Simulation summary

RbBi2F7 (P-3m1) was studied in DFT-r2SCAN, where its volume equals 15.5 Å³ per atom. Within DFT-r2SCAN, CaCu4Ga (P-6m2, hexagonal) is found to have a magnetic moment of 0.00 μB per atom. Within r2SCAN+rVV10, RbNiO2 (C2/m, monoclinic) (remark: the magnetic order is undecided) is found to have a largest atomic moment of 0.71 μB and a magnetisation of 0.16 T. Within DFT-PBE, CsMnBr3 (P63/mmc, hexagonal) is found to have a density of 4.11 g/cm³, an energy above competing phases of -15 meV/atom and a cohesive energy of 3.00 eV/atom. Measurements on it find a density of 4.33 g/cm³ (CsNiCl3 type, X-ray density). Rb3Fe2O3(PO4) (Cm, monoclinic) was studied in DFT-PBE, where its magnetic moment equals 0.00 μB per atom. Within HSE06+D3, Ba2Sn2TeSe3 (Pc) is found to have a volume of 30.7 Å³ per atom. La2GaAlO6 (R-3) was studied in DFT-HSE06, where its calculated least direct gap equals 5.84 eV. BaBOF3 (P21, monoclinic) was studied in DFT-r2SCAN, where its calculated least direct gap equals 8.11 eV. Within DFT-PBE, VMo2C3 (P63/mmc) is found to have a bulk modulus of 327 GPa. CdIn2Cl4 (I4/mmm, tetragonal) was studied in r2SCAN+rVV10, where its density equals 3.92 g/cm³, its energy above competing phases equals 70 meV/atom and its cohesive energy equals 2.82 eV/atom. Within DFT-r2SCAN, Nb2W2Fe3 (P6/mmm) is found to have a formation energy of 0.03 eV per atom. Within DFT-PBE, NaInTe2 (I-42d, tetragonal) is found to have a calculated band gap of 1.25 eV. Within DFT-r2SCAN, KMnCl2F2 (C2/m, monoclinic) is found to have a density of 2.72 g/cm³, an energy above competing phases of 11 meV/atom and a cohesive energy of 3.74 eV/atom. Within DFT-r2SCAN, LaRhGe (Pnma, orthorhombic) is found to have a density of 8.52 g/cm³, an energy above competing phases of 30 meV/atom, a cohesive energy of 5.37 eV/atom and a states at Fermi level of 0.31 per eV per atom. Within DFT-HSE06, Pd2Se3Cl (P-1, triclinic) is found to have a calculated band gap of 1.34 eV. Within DFT-HSE06, NaBeF3 (Pm-3m) is found to have a calculated band gap of 10.21 eV. Pt2Sn3Bi3 (R-3) was studied in DFT-r2SCAN, where its shear modulus equals 27 GPa and its Young's modulus equals 73 GPa. HfCo6Be6 (Immm) was studied in DFT-r2SCAN, where its largest atomic moment equals 1.61 μB, its magnetisation equals 0.00 T, its size of the spin polarisation at Fermi level equals 0.0 % and its lead of parallel spins over the best other order equals -5 meV per magnetic atom. EuRe2O8 (P-3m1) was studied in r2SCAN+rVV10, where its formation energy equals -2.16 eV per atom. Within r2SCAN+rVV10, AgPaSe3 (R3c, rhombohedral) is found to have a volume of 26.4 Å³ per atom. Within DFT-r2SCAN, BaNi2As4 (Immm, orthorhombic) is found to have a formation energy of -0.55 eV per atom. Within DFT-r2SCAN, Na2C2O4 (P21/c, monoclinic) is found to have a density of 2.39 g/cm³, an energy above competing phases of 15 meV/atom and a cohesive energy of 5.24 eV/atom. Ca2CuO2Cl2 (I4/mmm, tetragonal) was studied in r2SCAN+rVV10, where its magnetic moment equals 0.00 μB per atom. Within r2SCAN+rVV10, CsRb2PdF5 (P4/mbm) is found to have a density of 4.75 g/cm³, an energy above competing phases of -24 meV/atom and a cohesive energy of 3.80 eV/atom.